Calculated properties

amorphous InGaZnO4 (cooled at 3 K/ps), O atom (bonded to 2 In and 1 Zn; 3.20 Å from the defect) at an O vacancy (charge 0; the missing O was bonded to 1 In and 2 Ga; nearest metals Ga at 1.7 Å, In at 1.9 Å, Ga at 2.4 Å, In at 3.3 Å and Ga at 3.4 Å) by HSE06 on r2SCAN geometries (remark: such values missed their lab check; a learned potential made the glass) -> quadrupole coupling C_Q of ¹⁷O 5.04 MHz
amorphous In-Ga-Zn oxide (In:Ga:Zn = 1:2:1), O atom (bonded to 2 In, 1 Ga and 1 Zn at 1.90 to 2.47 Å), defect-free, quenched sample 3 by LAK on r2SCAN geometries (remark: such values missed their lab check; a learned potential made the glass) -> quadrupole coupling C_Q of ¹⁷O 2.16 MHz
amorphous In-Ga oxide (In:Ga = 1:1), O atom (bonded to 4 In; 3.89 Å from the defect) at interstitial H (charge -1; as H on metal; nearest metals Ga at 1.6 Å, In at 1.8 Å, Ga at 3.3 Å, In at 3.3 Å and In at 3.5 Å) by DFT (r2SCAN) (remark: such values missed their lab check; a learned potential made the glass; usually not the lowest form at this charge; includes a lasting rearrangement of the glass) -> quadrupole coupling C_Q of ¹⁷O -2.92 MHz, field-gradient asymmetry η 0.09
amorphous In-Ga-Zn oxide (In:Ga:Zn = 3:1:2), O atom (bonded to 2 In, 1 Ga and 1 Zn; to 1 In, 1 Ga and 2 Zn without the defect; 3.08 Å from the defect) at an O vacancy (charge +2; the missing O was bonded to 2 In and 1 Ga; nearest metals In at 2.2 Å, In at 2.5 Å, Ga at 3.0 Å, Ga at 3.1 Å and In at 3.3 Å) by HSE06 on r2SCAN geometries (remark: such values missed their lab check; a learned potential made the glass; includes a lasting rearrangement of the glass) -> quadrupole coupling C_Q of ¹⁷O -1.79 MHz
a-InGaZnO (In:Ga:Zn = 2:2:1), O atom (bonded to 1 In and 3 Ga; to 1 In and 2 Ga without the defect; 3.47 Å from the defect) at interstitial H (charge -1; as a hydroxyl; nearest metals Zn at 2.5 Å, Ga at 2.5 Å, In at 2.7 Å, Ga at 2.8 Å and Ga at 2.8 Å) by DFT (r2SCAN) (remark: such values missed their lab check; a learned potential made the glass; metals trap two of the electrons, and in HSE06 such forms are almost never as stable as charge +1) -> quadrupole coupling C_Q of ¹⁷O -2.24 MHz, field-gradient asymmetry η 0.67
amorphous In-Zn oxide (In:Zn = 2:1), O atom (bonded to 4 In; 3.25 Å from the defect) at an O vacancy (charge +2; the missing O was bonded to 4 In; nearest metals In at 2.0 Å, In at 2.1 Å, In at 2.3 Å, In at 2.6 Å and In at 3.4 Å) by HSE06 on r2SCAN geometries (remark: such values missed their lab check; a learned potential made the glass) -> quadrupole coupling C_Q of ¹⁷O -2.11 MHz
a-Ga2O3, O atom (bonded to 3 Ga; 2.75 Å from the defect) at an O vacancy (charge 0; the missing O was bonded to 4 Ga; nearest metals Ga at 1.5 Å, Ga at 1.8 Å, Ga at 2.3 Å, Ga at 2.3 Å and Ga at 3.4 Å) by LAK on r2SCAN geometries (remark: such values missed their lab check; a learned potential made the glass) -> quadrupole coupling C_Q of ¹⁷O 4.08 MHz
a-InGaZnO (In:Ga:Zn = 1:1:2), O atom (bonded to 2 In and 1 Ga; to 3 In and 1 Ga without the defect; 3.40 Å from the defect) at an O vacancy (charge 0; the missing O was bonded to 3 In and 1 Zn; nearest metals In at 1.8 Å, Zn at 1.8 Å, In at 2.2 Å, In at 2.9 Å and Zn at 3.7 Å) by DFT (r2SCAN) (remark: such values missed their lab check; a learned potential made the glass) -> quadrupole coupling C_Q of ¹⁷O 2.20 MHz, field-gradient asymmetry η 0.29